First-principles data

aminated m-HfO₂(001) surface with bridging NH₂ and bridging OH coverages of 3.8 and 3.8 nm⁻², respectively, Cl atom (in Cl3Hf; bonded to Hf; accepting an H bond from N; one of 2 alike) of the adsorbed product of the step N-H* + HfCl4 → N-HfCl3* + HCl, θ = 0.95 nm⁻²; HSE06 ΔSCF on r²SCAN+rVV10 geometries (remark: its lab check passed, but had no case like this; the surface is metastable, as it has a lower form; the product may have lower forms); core-level Cl 2p3/2 binding energy (from the vacuum level of the adsorbate-free surface, calibrated to one measured line): 202.71 eV
α-quartz SiO2(0001) with 9.7 geminal silanols per nm², Cl atom (bonded to Al; accepting an H bond from O) of intact adsorbed AlMe2Cl, coverage 0.70 per nm²; r²SCAN ΔSCF on r²SCAN+rVV10 geometries (remark: its lab check passed, but had no case like this); core-level Cl 2p3/2 binding energy (from the vacuum level of the adsorbate-free surface, calibrated to one measured line): 204.26 eV
Ru(0001)-p(2×2)-O (θ = 1/4, hcp sites), Cl atom (in Cl4Si2; bonded to Si; one of 2 alike) of reacted Si2Cl6 (split into Cl4Si2 (on O and Ru) and 2 × Cl (on Ru)), θ = 0.99 nm⁻²; PBEsol ΔSCF on r²SCAN+rVV10 geometries (remark: its lab check passed, but had no case like this; other products may be lower); core-level Cl 2p3/2 binding energy (from the Fermi level, calibrated to one measured line): 198.76 eV
Si(100)-(2×1):H with H–Si–Si–H dimers, Cl atom (in Cl3Ge; bonded to Ge; one of 3 alike) of reacted GeCl4 (split into Cl3Ge (on Si) and Cl (on Si)), θ = 0.85 nm⁻²; HSE06 ΔSCF on r²SCAN+rVV10 geometries (remark: its lab check passed, but had no case like this; other products may be lower); core-level Cl 2p3/2 binding energy (from the vacuum level of the adsorbate-free surface, calibrated to one measured line): 203.66 eV
hydroxylated alpha-phase Al₂O₃ (0001) with 15.3 × 10¹⁴ bridging OH groups per cm², Cl atom (bonded to Al; accepting 2 H bonds from O) of intact adsorbed AlMe2Cl, θ = 0.73 nm⁻²; PBEsol ΔSCF on r²SCAN+rVV10 geometries (remark: its lab check passed, but had no case like this); core-level Cl 2p3/2 binding energy (from the vacuum level of the adsorbate-free surface, calibrated to one measured line): 202.80 eV
uncovered (110) face of molybdenum, Cl atom (bonded to B, and to Mo of the surface; one of 3 alike) of intact adsorbed BCl3, θ = 0.89 nm⁻²; PBEsol ΔSCF on r²SCAN+rVV10 geometries (remark: its lab check passed, but had no case like this; at best metastable, as a reacted form is lower); core-level Cl 2p3/2 binding energy (from the Fermi level, calibrated to one measured line): 199.74 eV
Ir(111) surface with a 1/4 ML (2×2) oxygen overlayer in fcc hollow sites, Cl atom (in AlCl2; bonded to Al) of reacted AlMeCl2 (split into AlCl2 (on Ir and O) and CH3 (on O)), θ = 0.98 nm⁻²; PBEsol ΔSCF on r²SCAN+rVV10 geometries (remark: its lab check passed, but had no case like this; other products may be lower); core-level Cl 2p3/2 binding energy (from the Fermi level, calibrated to one measured line): 198.30 eV